Formula; Symmetry; System; Method; Remark; Result
4H-SiC; -; substitutional vanadium on the Si site neighboring H in an interstitial position, most favourable atomic arrangement for each defect charge; HSE06; not checked against measurements; "change in formation energy at a hydrostatic volume change of -1.5% (charge +2, Fermi level at the valence band top) 145 meV; change in formation energy at a hydrostatic volume change of +1.5% (charge +2, Fermi level at the valence band top) -140 meV; change in formation energy at -2% biaxial strain in the (001) plane (charge +2, Fermi level at the valence band top) 551 meV; change in formation energy at +2% biaxial strain in the (001) plane (charge +2, Fermi level at the valence band top) -173 meV; change in formation energy at -1% strain under uniaxial stress along [100] in the most favourable orientation (charge +2, Fermi level at the valence band top) 206 meV; change in formation energy at +1% strain under uniaxial stress along [100] in the most favourable orientation (charge +2, Fermi level at the valence band top) -4 meV"
adsorbate-free Cu (111) facet; -; "C atom (bonded to 2 H and 2 C; one of 2 alike) of intact adsorbed 3-hexyne, adsorption density 0.67 nm⁻²"; r2SCAN on r2SCAN+rVV10 geometries; -; "Bader charge of C (ground state) 0.04 e; Bader charge of C (with the core hole, counting its charge) -1.06 e; adsorbate's gain of Bader electrons with the core hole (which overstates the charge transfer) 0.58"
a-Al2O3 surface, no adsorbates; -; ligand transfer O* + PCl3 → O-PCl2* + Cl*, which hands Cl to a top Al atom (originally bonded to 3 O), surface area of 1.11 nm² per cell; rev-vdW-DF2//r2SCAN+rVV10; "not checked against measurements; one patch of a glass that a learned potential made"; "adsorption energy before reaction (negative if bound) -0.74 eV; reaction energy (from the separated reactants to the product) -2.02 eV; reaction energy (from the separated reactants to the product, at the best site found) -2.27 eV"
amorphous Ga-Zn-O with Ga:Zn = 1:2; -; "O atom (bonded to 1 Ga and 2 Zn; 3.81 Å from the defect) at an O vacancy holding two H (charge 0; as two H on metals; the missing O was bonded to 1 Ga and 3 Zn; nearest metals Ga at 1.8 Å, Zn at 2.1 Å, Zn at 2.2 Å, Zn at 3.1 Å and Zn at 3.2 Å)"; r²SCAN; "not checked against measurements; a learned potential made the glass; includes a lasting rearrangement of the glass; with the core hole its sign may differ"; "initial-state O 1s binding-energy shift (relative to its element's mean in the defect-free film) -0.06 eV; initial-state O 1s binding-energy shift (relative to the same atom without the defect) 0.02 eV"
zincblende GaSb; -; substitutional S on the Sb site, +1 charge state, excluding phonon scattering by free carriers; PBEsol (partly with r2SCAN force constants) + T-matrix and Boltzmann transport; "the same calculation in r2SCAN missed its lab check on dopants that give free carriers; the defect's scattering is probably a little low; the host's gap nearly or wholly closes in this functional"; "lattice thermal conductivity at 300 K (1e17 defects/cm³) 29.9 W/(m K); lattice thermal conductivity at 300 K (1e18 defects/cm³) 29.8 W/(m K); lattice thermal conductivity at 300 K (1e19 defects/cm³) 28.5 W/(m K); lattice thermal conductivity at 300 K (1e20 defects/cm³) 21.4 W/(m K); lattice thermal conductivity at 300 K (1e21 defects/cm³) 9.99 W/(m K)"
wurtzite GaN; P63mc; Ge on Ga's site next to Mn on Ga's site, charge +1, spin 2, about C1 symmetry, nucleus: Ge with 4 N at 1.85 to 1.89 Å, part of the defect, 3.24 Å from the atom with the most spin; DD-PBE0 on HSE06 geometries; -; "quadrupole coupling eQVzz/h of ⁷³Ge 9.69 MHz; net spin on the atom (in its Voronoi cell) 0.010 electrons"
Co on the Al sublattice at the Σ5 (310)[001] symmetric tilt GB of Cu3Au-type Al3Sc; -; replacing Al at the most open boundary site, coverage of one solute atom per 1.06 nm²; r²SCAN; not checked against measurements; segregation energy from a substitutional site in bulk Al3Sc (negative if bound) -0.10 eV
P–O bond cleavage in PO(OH)2-OPO(OH)2 (a cluster model of phosphosilicate glass) by HF in aqueous solution; -; explicit solvation by 3 further H2O, 1 mol dm⁻³ etchant, associative mechanism as an alternative to the lowest route found; PBE0-D3(BJ)/SMD//B3LYP-D4; "this method missed its lab check; rough, as a constrained structure stands in for a saddle"; Gibbs energy barrier at 25 °C (largest rise from the reactants or any minimum reached first) 99.5 kJ/mol
V_O–N complex near the a-HfO2/a-In3GaZn2O8 interface; -; within non-crystalline HfO2, 0.0 Å from interface no. 2; HSE06; one site in one model; "net spin moment (charge state +5) 0.00 μB; length of the N atom's shortest bond, to O (charge state +5) 1.227 Å; intrinsic atomic orbital (IAO) charge of the N atom (charge state +5) 0.32 e"
baddeleyite-type HfO2; -; substitutional C on the O site neighboring substitutional Lu on the Hf site, charge +2, spin 1/2, on the O site with 3 Hf at a mean 2.08 Å, about C1 symmetry, nucleus: C with 2 O at 1.37 to 1.41 Å, 2 Hf at 2.30 to 2.50 Å and 1 Lu at 2.65 Å, part of the defect and with the most spin; HSE06; -; "isotropic ¹³C hyperfine coupling a 82.1 MHz; axial ¹³C hyperfine coupling b (A∥ = a + 2b) 59.3 MHz; net spin on the atom (in its Voronoi cell) 0.541 electrons; net s spin on the atom (in its PAW sphere) 0.021 electrons; net p spin on the atom (in its PAW sphere) 0.294 electrons"
glassy Ga2O3; -; Ga atom (bonded to 4 O at 1.83 to 1.87 Å), undefected host, quenched structure no. 5; HSE06 on r2SCAN geometries; "such values missed their lab check; a learned potential made the glass"; quadrupole coupling C_Q of ⁷¹Ga -19.1 MHz
Cu(Me-amd) adsorbed on Al-terminated θ-CuAl2(001) precovered with 2.2 Me-amd per nm²; -; 1.83 nm² cell, Me-amd: N,N'-dimethylacetamidinate; optB88-vdW//rev-vdW-DF2; "the same calculation in rev-vdW-DF2 missed its lab check on clean surfaces; the surface itself rearranges; it may split as it lands; an adsorbed state may be short-lived; the layer has a lower arrangement that the search missed; the clean surface's cell may differ in width"; change in adsorption energy from the clean surface (positive if weaker) 0.09 eV